Calculated properties

At the RPBE//rev-vdW-DF2 level, the reaction N2H4* → 2 NH2* on Ru(0001) precovered with 1.3 (EtCp) per nm² (1.59 nm² cell) shows an activation barrier from the adsorbed reactant of 0.45 eV and a reverse activation barrier from the separately adsorbed products of 2.53 eV.
At the optB88-vdW//rev-vdW-DF2 level, scission of CHNH2* into CNH2* and H* on the (011) face of PtSi terminated by Si (axes b < a < c) (remark: the same calculation in rev-vdW-DF2 missed its lab check) shows an activation barrier from the adsorbed reactant of 1.71 eV.
At the rev-vdW-DF2 level, the reaction TaNI* → TaN* + I* on N-terminated ε-TaN(10-11) (remark: this method missed its lab check) shows an activation barrier from the adsorbed reactant of 0.24 eV.
According to optB88-vdW//rev-vdW-DF2, the surface reaction HCOO_ads → HCO_ads + O_ads on single-crystal Rh(211) (remark: the same calculation in rev-vdW-DF2 missed its lab check) has an activation barrier from the adsorbed reactant of 1.44 eV.